Relaxed structures from a DFT study of the reaction Sc* + TaCl5(g) → [1 Ta in Sc's place, with 2 Cl adsorbed]* + ScCl3(g) at a top Sc atom (originally bonded to 5 O) on bare bixbyite Sc2O3(111)

They can include metastable forms and reference structures, such as a clean host or a free molecule. Learned potentials proposed many of the starting structures, and made any amorphous part.

A slab (Cl2O72Sc47Ta), relaxed in r2SCAN+rVV10 with the first 34 atoms held:
122
Lattice="13.8763 0 0 6.9381 12.0172 0 0 0 27.5" pbc="T T F"
O 6.898 2.085 6
O 8.621 4.931 6
O 5.295 5.001 6
O 10.243 1.831 6.31
O 3.403 2.231 6.31
O 7.169 7.955 6.31
O 14.059 1.939 6.417
O 8.526 10.889 6.417
O 19.044 11.206 6.417
O 15.714 4.765 6.463
O 10.146 8.044 6.463
O 15.769 11.226 6.463
Sc 6.938 4.006 6.726
Sc 1.949 0.896 6.787
Sc 12.126 1.24 6.786
Sc 6.74 9.881 6.786
Sc 5.207 1.409 6.898
Sc 10.053 3.804 6.898
Sc 5.555 6.804 6.898
Sc 8.414 1.132 7.011
Sc 13.979 3.92 7.026
Sc 3.711 4.165 7.011
Sc 8.689 6.721 7.011
Sc 10.282 9.968 7.026
Sc 17.368 10.146 7.026
O 13.538 6.071 7.293
Sc 15.597 6.64 7.262
Sc 11.828 7.207 7.261
O 15.726 8.689 7.293
O 12.365 9.275 7.293
Sc 14.204 10.188 7.261
O 12.027 3.328 7.557
O 18.856 8.752 7.557
O 10.745 11.954 7.557
O 6.599 0.079 7.735
O 10.51 5.677 7.728
O 3.707 6.258 7.74
O 5.371 3.072 8.006
O 8.52 3.122 7.996
O 6.913 5.824 7.985
O 12.223 0.861 8.793
O 1.58 1.022 8.784
O 6.991 10.167 8.791
O 14.207 3.916 9.044
O 10.169 9.77 9.038
O 17.273 10.339 9.046
O 8.806 0.74 9.184
O 3.144 4.011 9.202
O 8.836 7.289 9.182
O 15.413 6.792 9.286
O 12.048 7.296 9.273
O 14.174 9.956 9.292
Sc 19.065 9.217 9.544
Sc 12.356 2.905 9.584
Sc 13.556 5.873 9.598
Sc 12.174 9.342 9.643
Sc 10.211 11.858 9.559
Sc 0.046 0.03 9.736
Sc 15.885 8.83 9.657
Sc 6.929 0.012 9.783
Sc 10.401 6.019 9.774
Sc 17.334 5.995 9.772
Sc 10.584 0.199 9.936
Sc 8.617 2.718 9.985
Sc 1.77 2.752 10.01
Sc 4.945 3.193 9.974
Sc 7.25 6.141 9.955
Sc 8.418 9.121 9.999
O 6.636 2.036 10.338
O 8.808 4.767 10.29
O 5.365 5.223 10.262
O 11.979 4.743 10.359
O 17.664 7.988 10.376
O 11.991 11.292 10.374
O 3.568 1.676 10.532
O 10.61 2.24 10.563
O 6.615 8.086 10.552
O 13.777 1.854 10.808
O 19.271 10.989 10.823
O 8.594 11.194 10.77
O 13.915 6.181 11.567
O 12.25 8.89 11.606
O 15.538 9.026 11.649
O 17.096 5.775 11.838
O 10.356 6.364 11.8
O 14.24 11.902 11.803
O 17.115 11.981 11.91
O 1.949 3.264 12.019
O 8.782 8.782 11.958
O 7.203 5.905 12.115
O 8.437 2.868 12.165
O 5.104 3.316 12.304
Sc 5.208 5.36 12.286
Sc 6.678 1.787 12.406
Sc 9.011 4.924 12.377
Sc 3.489 1.88 12.545
Sc 12.14 5.289 12.542
Sc 17.118 7.826 12.539
Sc 12.376 10.851 12.546
Sc 10.289 2.039 12.64
Sc 6.974 7.928 12.637
Sc 15.261 5.224 12.694
Ta 18.897 11.112 12.697
Sc 14.127 2.15 12.774
Sc 13.866 8.027 12.829
Sc 10.681 8.151 12.824
Sc 15.557 10.741 12.825
Sc 8.735 10.798 12.762
O 5.052 0.769 13.071
O 10.688 3.93 13.055
O 5.126 7.269 13.08
O 6.649 10.171 13.116
O 1.787 0.823 13.154
O 12.29 0.899 13.214
O 13.654 4.04 13.265
O 17.59 9.894 13.318
O 10.555 10.201 13.272
O 15.541 7.037 13.56
O 12.236 7.053 13.566
O 13.883 9.927 13.577
Cl 8.696 0.885 14.434
Cl 8.755 7.021 14.428

A slab (Cl2O72Sc47Ta), relaxed in r2SCAN+rVV10 with the first 34 atoms held:
122
Lattice="13.8763 0 0 6.9381 12.0172 0 0 0 27.5" pbc="T T F"
O 6.898 2.085 6
O 8.621 4.931 6
O 5.295 5.001 6
O 10.243 1.831 6.31
O 3.403 2.231 6.31
O 7.169 7.955 6.31
O 14.059 1.939 6.417
O 8.526 10.889 6.417
O 19.044 11.206 6.417
O 15.714 4.765 6.463
O 10.146 8.044 6.463
O 15.769 11.226 6.463
Sc 6.938 4.006 6.726
Sc 1.949 0.896 6.787
Sc 12.126 1.24 6.786
Sc 6.74 9.881 6.786
Sc 5.207 1.409 6.898
Sc 10.053 3.804 6.898
Sc 5.555 6.804 6.898
Sc 8.414 1.132 7.011
Sc 13.979 3.92 7.026
Sc 3.711 4.165 7.011
Sc 8.689 6.721 7.011
Sc 10.282 9.968 7.026
Sc 17.368 10.146 7.026
O 13.538 6.071 7.293
Sc 15.597 6.64 7.262
Sc 11.828 7.207 7.261
O 15.726 8.689 7.293
O 12.365 9.275 7.293
Sc 14.204 10.188 7.261
O 12.027 3.328 7.557
O 18.856 8.752 7.557
O 10.745 11.954 7.557
O 6.599 0.072 7.725
O 10.496 5.682 7.744
O 3.71 6.268 7.734
O 5.378 3.078 7.996
O 8.522 3.121 7.985
O 6.912 5.831 8.005
O 12.23 0.854 8.784
O 1.58 1.002 8.785
O 7.006 10.146 8.8
O 14.199 3.922 9.046
O 10.162 9.769 9.046
O 17.273 10.344 9.036
O 8.819 0.727 9.161
O 3.163 4.024 9.194
O 8.829 7.294 9.216
O 15.414 6.798 9.289
O 12.043 7.295 9.282
O 14.177 9.954 9.279
Sc 19.044 9.235 9.524
Sc 12.361 2.907 9.585
Sc 15.883 8.824 9.649
Sc 12.18 9.356 9.596
Sc 10.216 11.889 9.581
Sc 0.048 0.03 9.738
Sc 13.577 5.87 9.655
Sc 6.935 0.003 9.767
Sc 3.475 5.999 9.782
Sc 10.403 6.027 9.782
Sc 10.595 0.2 9.922
Sc 8.618 2.682 9.956
Sc 1.783 2.756 9.995
Sc 4.955 3.194 9.994
Sc 7.224 6.129 9.969
Sc 8.426 9.124 10.024
O 6.656 2.007 10.277
O 8.768 4.757 10.271
O 5.372 5.261 10.344
O 11.966 4.746 10.384
O 17.664 8.011 10.367
O 11.999 11.294 10.357
O 6.594 8.087 10.541
O 3.561 1.698 10.559
O 10.615 2.236 10.551
O 13.752 1.831 10.797
O 19.265 10.989 10.818
O 8.597 11.165 10.787
O 13.925 6.153 11.623
O 12.274 8.9 11.56
O 15.518 9.029 11.639
O 17.06 5.808 11.811
O 10.301 6.355 11.84
O 14.231 11.894 11.792
O 15.747 3.273 11.937
O 17.103 11.976 11.889
O 8.444 2.82 12.127
O 5.211 3.284 12.146
O 8.737 8.728 12.069
Sc 8.983 4.833 12.292
O 7.249 5.953 12.314
Sc 6.66 1.787 12.358
Sc 5.105 5.321 12.422
Sc 17.077 7.835 12.531
Sc 6.83 7.999 12.53
Sc 12.381 10.895 12.532
Sc 10.306 2.019 12.637
Sc 12.152 5.277 12.564
Sc 3.488 2.031 12.663
Sc 10.764 8.205 12.684
Ta 18.867 11.127 12.689
Sc 14.128 2.165 12.76
Sc 15.338 5.17 12.84
Sc 13.886 8.012 12.829
Sc 15.54 10.741 12.826
Sc 8.735 10.839 12.779
O 5.027 0.797 13.057
O 10.666 3.921 13.063
O 5.069 7.281 13.092
O 6.624 10.187 13.117
O 1.788 0.847 13.154
O 12.255 0.911 13.211
O 10.561 10.204 13.24
O 13.639 4.032 13.303
O 17.571 9.906 13.318
O 12.196 7.086 13.562
O 15.533 7.079 13.581
O 13.865 9.933 13.565
Cl 8.732 0.872 14.434
Cl 3.435 4.108 14.42

A slab (Cl2O72Sc47Ta), relaxed in r2SCAN+rVV10 with the first 34 atoms held:
122
Lattice="13.8763 0 0 6.9381 12.0172 0 0 0 27.5" pbc="T T F"
O 6.898 2.085 6
O 8.621 4.931 6
O 5.295 5.001 6
O 10.243 1.831 6.31
O 3.403 2.231 6.31
O 7.169 7.955 6.31
O 14.059 1.939 6.417
O 8.526 10.889 6.417
O 19.044 11.206 6.417
O 15.714 4.765 6.463
O 10.146 8.044 6.463
O 15.769 11.226 6.463
Sc 6.938 4.006 6.726
Sc 1.949 0.896 6.787
Sc 12.126 1.24 6.786
Sc 6.74 9.881 6.786
Sc 5.207 1.409 6.898
Sc 10.053 3.804 6.898
Sc 5.555 6.804 6.898
Sc 8.414 1.132 7.011
Sc 13.979 3.92 7.026
Sc 3.711 4.165 7.011
Sc 8.689 6.721 7.011
Sc 10.282 9.968 7.026
Sc 17.368 10.146 7.026
O 13.538 6.071 7.293
Sc 15.597 6.64 7.262
Sc 11.828 7.207 7.261
O 15.726 8.689 7.293
O 12.365 9.275 7.293
Sc 14.204 10.188 7.261
O 12.027 3.328 7.557
O 18.856 8.752 7.557
O 10.745 11.954 7.557
O 6.608 0.079 7.739
O 10.502 5.674 7.738
O 3.704 6.272 7.724
O 5.377 3.077 7.986
O 8.527 3.121 8.003
O 6.913 5.823 7.996
O 12.206 0.851 8.792
O 1.572 1.003 8.778
O 6.987 10.16 8.802
O 14.204 3.92 9.038
O 10.171 9.773 9.048
O 17.278 10.35 9.043
O 8.826 0.731 9.186
O 3.147 4.018 9.171
O 8.831 7.273 9.208
O 15.41 6.796 9.276
O 12.047 7.292 9.285
O 14.179 9.957 9.287
Sc 19.069 9.212 9.543
Sc 12.385 2.918 9.562
Sc 13.572 5.876 9.648
Sc 15.892 8.81 9.595
Sc 10.215 11.885 9.582
Sc 0.049 0.03 9.738
Sc 12.167 9.341 9.651
Sc 6.938 -0.001 9.774
Sc 3.466 5.997 9.765
Sc 10.396 6.011 9.789
Sc 10.589 0.191 9.945
Sc 1.781 2.749 9.988
Sc 8.618 2.711 9.965
Sc 4.93 3.208 9.964
Sc 7.22 6.122 9.986
Sc 8.421 9.115 10.016
O 6.671 2.041 10.26
O 5.339 5.254 10.284
O 8.792 4.736 10.353
O 11.985 4.738 10.376
O 17.659 8.003 10.351
O 12.007 11.303 10.381
O 3.56 1.697 10.548
O 10.625 2.264 10.53
O 6.615 8.081 10.568
O 13.747 1.836 10.798
O 19.232 11.001 10.845
O 8.589 11.196 10.776
O 13.937 6.168 11.614
O 12.242 8.907 11.616
O 15.512 9.001 11.587
O 17.061 5.815 11.797
O 10.343 6.374 11.811
O 14.249 11.934 11.825
O 15.754 3.283 11.923
O 10.13 0.039 11.985
O 8.767 8.797 11.987
O 5.176 3.299 12.109
O 7.164 5.876 12.158
Sc 6.612 1.84 12.289
O 8.474 2.744 12.317
Sc 9.008 4.945 12.427
Sc 5.114 5.333 12.374
Sc 10.434 2.109 12.521
Sc 17.11 7.816 12.515
Sc 12.182 5.308 12.555
Sc 6.967 7.891 12.643
Sc 12.37 10.889 12.557
Sc 3.478 2.035 12.659
Sc 15.555 10.643 12.683
Ta 18.901 11.125 12.717
Sc 14.15 2.178 12.757
Sc 15.352 5.181 12.84
Sc 13.862 8.002 12.83
Sc 10.677 8.169 12.827
Sc 8.746 10.839 12.771
O 5.039 0.818 13.068
O 1.798 0.86 13.15
O 10.704 3.972 13.066
O 5.107 7.291 13.069
O 12.27 0.929 13.22
O 6.641 10.219 13.15
O 13.656 4.041 13.298
O 17.563 9.914 13.294
O 10.56 10.221 13.282
O 12.231 7.072 13.581
O 15.55 7.094 13.565
O 13.917 9.951 13.564
Cl 3.424 4.097 14.414
Cl 8.766 6.98 14.434
